LDA run on orthorhombic Al1 B3 N4 (Pmm2, no. 25) finished: volume = 9.7 Å³/atom